Simulation summary

## Ti(HBr)(NH₂) adsorbed on the N/Ti termination of TiN(100)
rev-vdW-DF2 results
remark: some starts fell apart, so it may be short-lived
longest N-H bond length in the adsorbate: 1.03 angstrom

## wurtzite AlN(0001) film sandwiched between two W(110) electrodes under short-circuit boundary conditions, monodomain ferroelectric 8 cation layers thick, bcc W strained to be commensurate with it, sharp interfaces
HSE06 band edges on the r²SCAN+rVV10 line-up results
remark: this method missed its lab check
Φ_n (P pointing away from the interface): 2.20 eV
φ_Bn at the interface where P points from the film into the electrode: 3.05 eV
p-type Schottky barrier with polarisation pointing away from the interface: 3.50 eV
hole barrier height for polarization directed toward the interface: 2.64 eV

## bare Si(100), with buckled dimers (p(2×2)), reaction AsH3 → AsH2* + H*, 1.18 nm² cell, gas at 10 Pa
transition-state theory on HSE06-D3(BJ)//r²SCAN+rVV10 results
remark: r2SCAN+rVV10 missed its lab check on sticking probabilities; a by-product's leaving isn't counted; a lower path may exist
log10(net TOF / s⁻¹) at 150 °C, without competing reactions: 4.5
log10(net TOF / s⁻¹) at 250 °C, without competing reactions: 4.4
log10(net TOF / s⁻¹) at 350 °C, without competing reactions: 4.4
log10(net TOF / s⁻¹) at 450 °C, without competing reactions: 4.2

## the reaction HF* → F* + H* on N-terminated ε-TaN(10-11)
RPBE//rev-vdW-DF2 results
remark: no saddle, as the path falls straight to the products; a reactant or product has no intact minimum
barrier along the proposed path, relative to the gas-phase reactant: -0.40 eV

## amorphous oxide with a metal composition of In:Ga:Zn = 1:1:2, Zn atom (bonded to 4 O; 3.85 Å from the defect) at an O vacancy holding two H (charge 0; as two H on metals; the missing O was bonded to 2 In and 2 Zn; nearest metals Zn at 2.1 Å, Zn at 2.2 Å, In at 2.2 Å, In at 2.5 Å and Zn at 3.5 Å)
HSE06 on r²SCAN geometries results
remark: such values missed their lab check; a learned potential made the glass
nuclear quadrupole coupling constant C_Q of ⁶⁷Zn: 19.3 MHz

## amorphous phase of Si₄O₅N₂, one Cl2 molecule, one amorphous cell, at its Si8N3O5 ring bottleneck, nearest atom 2.13 Å from the center in the gas-free matrix, minimum penetrant–matrix distance Cl–O 2.57 Å
r²SCAN on r²SCAN+rVV10 geometries results
remark: not checked against measurements; a learned potential made the glass; for the intact gas, which may also react with the glass
bottleneck energy of the easiest permeation path through the glass, relative to the permeant in vacuum: 4.82 eV
migration barrier from the lowest-energy site to the highest saddle point on the most favorable path through the glass: 4.26 eV

## O₆Pb₂TiZr [R3m, no. 160], substitutional zinc on the lead site, 3a site, 9-fold coordinated by O, average neighbour distance 2.77 Å, at the chemical potentials giving the lowest formation energy, μ_Zn = -2.18 eV and μ_Pb = -1.39 eV referenced to the elements
r²SCAN with HSE06 band edges + a polaron self-interaction correction results
remark: not checked against measurements
formation energy in the +1 charge state with the Fermi level at the valence band maximum: 0.99 eV

## bare Mo(110), HfCl4 adsorbed on a full inhibitor layer of 3-hexyne (bound by hexyne → C6H9* + ½ H2; 3.3 per nm²), less one molecule per cell,, 1.54 nm² cell, gas at 10 Pa
transition-state theory on optB88-vdW//r²SCAN+rVV10 results
remark: not checked against measurements; it binds more strongly between the inhibitors; with estimated vibrations
log₁₀ of the equilibrium fractional surface coverage of the undissociated molecule at 250 °C, reactions excluded: -7.2

## anatase TiO2 [I41/amd], vacancy of O, charge +2, atom: Ti with 5 O at 1.80 to 1.93 Å, 1.8 Å from the defect
DFT-r2SCAN results
ground-state Bader charge of Ti: 2.28 e
Ti Bader charge variation ΔQ with respect to the perfect lattice: -0.05 e

## initially bare Ir(111), after adsorbing 1.3 I per nm², reaction I(g) → I(surface), 0.76 nm² cell
r²SCAN+rVV10 results
remark: this method missed its lab check
average reaction energy from zero to this coverage: -3.33 eV

## organosilicate glass (SiCOH) with one methyl group to three Si (modelled as Si30C10O55H30), one triplet O2 molecule
r²SCAN on r²SCAN+rVV10 geometries results
remark: not checked against measurements; the glass is a bond-switching model; the search can miss sites where the gas takes an electron or reacts
dissolution energy at the most favourable site (referenced to the free gas, negative for binding, 5-cell median): -0.08 eV

## OH-covered monoclinic HfO₂(1̄11) (2.3 terminal OH nm⁻², 2.3 bridging OH nm⁻²), band of the antisymmetric Hf-O stretch of O bonded to C and two Hf (mixed with the skeletal bend at Hf bonded to seven O; one mode per cell) at the reacting site after the step O-H* + Hf(OMe)4 → O-Hf(OMe)3* + MeOH, simulation cell of 1.3 nm²
DFT-PBEsol results
remark: not checked against measurements; the product may have lower forms; less sure, as it couples to atoms that were held
integrated IR absorption intensity per cell, polarised along the surface normal: 11 km/mol

## the 180° domain wall on (10-10) in wurtzite Al0.083Ga0.917N, the zigzag inversion boundary IDB*, one random arrangement of 216 sites
r²SCAN on r²SCAN+rVV10 geometries results
remark: not checked against measurements
σ_DW: 327 mJ/m²
mean barrier for sideways motion of the flat domain wall by one step: 571 mJ/m²

## InGaZnO₄ (amorphous), O atom (bonded to 1 In and 2 Ga; 3.19 Å from the defect) at interstitial H (charge +1; as a hydroxyl; nearest metals Ga at 2.4 Å, Ga at 2.6 Å, In at 2.7 Å, In at 2.8 Å and In at 2.8 Å)
HSE06 on r²SCAN geometries results
remark: such values missed their lab check; a learned potential made the glass; the sign means little, as η is near 1
¹⁷O quadrupolar coupling constant C_Q: -4.15 MHz

## bond scission in a free NbO₂(OH) molecule to form NbO₂ and OH
CCSD(T)//ωB97X-D3(BJ) results
remark: not checked against measurements; some of this molecule's thresholds have a large triples correction
BDE(0 K): 4.91 eV

## Ga₂O₃ (amorphous), Ga atom (neighbours O at 1.91, 1.92, 1.99 and 2.16 Å; nearest metal Ga at 2.98 Å; 2.01 Å from the defect) with the most spin in its sphere at an O vacancy holding one H (charge 0; as H on metal; the missing O was bonded to 3 Ga; nearest metals Ga at 1.9 Å, Ga at 2.0 Å, Ga at 2.4 Å, Ga at 3.4 Å and Ga at 3.6 Å)
LAK on r²SCAN geometries results
remark: not checked against measurements; a learned potential made the glass; it may ionize in a larger cell; the isotropic part lacks core polarization; this form is never the stable one in HSE06
isotropic hyperfine coupling a_iso of gallium-69: 4550 MHz
principal hyperfine parameter A_ii(⁶⁹Ga), smallest by absolute value: 4496 MHz
principal value of A(⁶⁹Ga) with the second-largest magnitude: 4499 MHz
largest-magnitude principal component of the gallium-69 hyperfine interaction: 4656 MHz

## P21/c ZrO₂ with 6.25% of the cations replaced by Si, σ = 0, single SQS configuration, Zr₃₀Si₂O₆₄
DFT (LDA) results
remark: not checked against measurements
energy relative to the polar orthorhombic Pca2_1 phase: -29.1 meV per formula unit

## migration of the cyclic ligand from Ir(cyclo[CH₂CH₂CHCHCH₂CHCHCH])* onto the Al/Ir-terminated IrAl(110) surface, leaving a bare Ir adatom
rev-vdW-DF2 results
breaking Ir-C bond distance at the TS: 2.91 angstrom
abs(ν_imag) at the TS, rigid slab: 43 cm-1
total net Bader charge of the adsorbed species in the TS geometry: -1.47 e
zero-point energy correction to the forward activation energy: -0.16 eV

## gas-phase reaction ZnMe(SiH3) → Zn(SiH3) + Me
PBE0-D3(BJ) results
Zn-C bond distance to the departing ligand in the reactant complex: 1.936 angstrom
Σ(Wiberg-Mayer bond orders) to the leaving ligand: 0.52
relaxed force constant (1/compliance constant) of the scissile bond: 222 N/m
q_Bader(LG), reactant (LG = leaving group): -0.40 e
vertical electronic dissociation energy (unrelaxed fragments): 338 kJ/mol

## Si dangling bond (backed by three N) with added H near the interface of SiO2 on Si3N4 (model 2), 5.4 angstroms inside the Si₃N₄ (amorphous) from interface 1
DFT-HSE06 results
remark: one site in one model; shallow levels aren't counted; a lower structure may be missing
thermodynamically stable charge state for all Fermi levels in the gap of amorphous Si₃N₄: 0.00 e

## atomic Cl adlayer on Ni(111), A = 0.85 nm²
RPBE//rev-vdW-DF2 results
remark: not checked against measurements
ΔE_f per adsorbate at 1.2 nm^-2 vs. Cl₂(g), mean: -1.74 eV
ΔE_f per adsorbate at 3.5 nm^-2 vs. Cl₂(g), mean: -1.74 eV
ΔE_f per adsorbate at 4.7 nm^-2 vs. Cl₂(g), mean: -1.73 eV
ΔE_f per adsorbate at 5.9 nm^-2 vs. Cl₂(g), mean: -1.65 eV
ΔE_f per adsorbate at 7.1 nm^-2 vs. Cl₂(g), mean: -1.56 eV
ΔE_f per adsorbate at 8.3 nm^-2 vs. Cl₂(g), mean: -1.48 eV

## adsorbed-state dissociation Cu(CH₃N(CH₃)CH₂CH(CH₂)O)* → Cu* + CH₃N(CH₃)CH₂CH(CH₂)O* on θ-CuAl₂(001) terminated by Al
optB88-vdW//rev-vdW-DF2 results
remark: this method puts whole depositions too far uphill; the surface itself rearranges
ΔE of reaction with adsorbates at infinite separation: -0.17 eV

## AbC AbC stacking configuration of the parallel SnSe₂-on-ZrSe₂ bilayer, stacking sequence read from the bottom up, capital letters denote anions, lattice-matched by strain
rev-vdW-DF2 results
remark: not checked against measurements; sensitive to the choice of valence shells
perpendicular distance between facing atomic planes of neighbouring layers: 2.968 angstrom

## HfO₂ (polar orthorhombic, Pca2_1) with Sc on 6.25% of cation sites and O-site vacancies of which 1.56% of O sites are compensating and 1.56% uncompensated, unstressed, a single quasi-random Hf₃₀Sc₂O₆₂ supercell, uniform P reversal in which polar and spacer layers trade places
r²SCAN+rVV10 results
remark: another path to the same state is lower
V‡ per cation site: 34.97 Å^3
calculated band gap (at the transition state): 1.64 eV